Calculated properties

Calculations on a barium vacancy defect (Vac_Ba) in Ba2Sn intermetallic [Pnma, orthorhombic] (Wyckoff position 4c at (0.02, 0.25, 0.18), growth conditions giving the defect its lowest formation energy) with r2SCAN with HSE06 band edges yield a defect formation energy at mid-gap of 1.40 eV.
Calculations on an antimony self-interstitial (Sb_i) in BaAgSb (barium silver antimonide) [P6_3/mmc, hexagonal] (at the allowed chemical potentials that minimize its formation energy) with r2SCAN+rVV10 with HSE06 band edges (remark: further charges may be stable) yield a formation energy in the 0 charge state with the Fermi level at the valence band maximum of 1.64 eV, a formation energy in the -1 charge state with the Fermi level at the valence band maximum of 1.65 eV, a formation energy in the -2 charge state with the Fermi level at the valence band maximum of 2.06 eV and a formation energy in the -3 charge state with the Fermi level at the valence band maximum of 2.65 eV.